Calculated properties

Task: estimate the hybrid DFT (HSE06) result for a sheet of CoCl3 (C2/m) (3-layer stack).
Answer: VBM depth below vacuum 8.29 eV

Q: What does rev-vdW-DF2 give for TaPd5Al4 (P4/mmm) (remark: doubtful: it includes the strain energy of another functional's geometry)?
A: The E_form is -0.74 eV atom⁻¹.

Task: estimate the DFT-PBEsol result for a tungsten substitutional on antimony (W(Sb)) (site 2 of 2) in hexagonal GeSb4Te7 (1/16 substitution).
Answer: total spin moment per cell 3 Bohr magnetons and highest spin moment of any atom 2.360 Bohr magnetons

Q: What does HISS give for the (010) surface of Cs2AgCl7 (I4/mmm) (7.6 Å film)?
A: The VBM depth below vacuum is 8.17 eV.

Q: What does rev-vdW-DF2 give for a neutral hafnium vacancy (V(Hf)) (next to 2 B and 4 C) in Hf4BC3 (Pm-3m) (supercell size: 32 atoms, reference: pure elements) (remark: doubtful: it includes the strain energy of another functional's geometry)?
A: The E_f is 9.11 eV.

Task: estimate the DFT (r2SCAN) result for neutral interstitial vanadium in V4AgTe8 (I-4m2) (supercell size: 26 atoms, reference: pure elements).
Answer: E_f -0.23 eV

Q: What does DFT-PBEsol give for an arsenic substitutional on nitrogen (As(N)) in NiCN2 (Cmcm) (1/16 substitution)?
A: The substitution energy is 2.62 eV.

Q: What does DFT-PBEsol give for a zinc substitutional on magnesium (Zn(Mg)) in MgPt2 (I4_1/amd) (1/8 substitution)?
A: The mean density of states in a window of roughly ±0.4 eV centred on E_F is 0.481 states/eV per atom.

Task: estimate the DFT (r2SCAN) result for a lead substitutional on aluminum (Pb(Al)) (11-fold site) in epsilon-Fe5Al8 (1/16 substitution).
Answer: mean density of states in a window of roughly ±0.4 eV centred on E_F 0.403 states/eV per atom, spin polarization near the Fermi level -23.78 %, total spin moment per cell 17.46 Bohr magnetons and highest spin moment of any atom 2.455 Bohr magnetons

Task: estimate the MACE-MPA-0 (machine-learned potential) result for K2AgAuSeS (Cm).
Answer: volume per atom 27.6 A^3/atom

Q: What does DFT (r2SCAN) give for Au4Ag4Sn (I4/mmm)?
A: The E_form is -0.05 eV atom⁻¹.

Q: What does DFT (r2SCAN) give for a silicon substitutional on nitrogen (Si(N)) in CaMg2N2 (P-3m1) (1/12 substitution)?
A: The total spin moment per cell is 1.001 Bohr magnetons and the highest spin moment of any atom is 0.201 Bohr magnetons.

Task: estimate the DFT-PBEsol result for neutral antisite gallium on the rhodium sublattice (Ga(Rh)) in Mg2RhGa (P6_3/mmc) (supercell size: 32 atoms, reference: pure elements).
Answer: E_f 0.55 eV

Task: estimate the DFT-PBEsol result for a nickel substitutional on gallium (Ni(Ga)) in Heusler Co2MnGa (12.5% Ni-doped).
Answer: mean density of states in a window of roughly ±0.4 eV centred on E_F 0.801 states/eV per atom, spin polarization near the Fermi level 36.01 %, total spin moment per cell 34.98 Bohr magnetons and highest spin moment of any atom 2.633 Bohr magnetons

Q: What does DFT (LDA) give for a germanium substitutional on silicon (Ge(Si)) in Sc2Co3Si (P6_3/mmc) (1/6 substitution) (remark: doubtful: it includes the strain energy of another functional's geometry)?
A: The substitution energy is 0.57 eV.

Q: What does r²SCAN+rVV10 give for zinc-blende BeSe?
A: The calculated largest spacing between adjacent energy levels near the Fermi level is 3.049 eV and the calculated occupied-unoccupied gap is 3.049 eV.
In the lab, it shows a band gap of 4.3 eV (adamantine, 300 K).